Computed values

compound  case  functional  average distance between the defect Al atom and 2 neighboring O atoms [Å]
cubic yttrium sesquioxide  complex formed by a substitutional Al impurity at the Y site and an O monovacancy, charge state -2, C1 symmetry  PBEsol at r2SCAN's lattice  1.853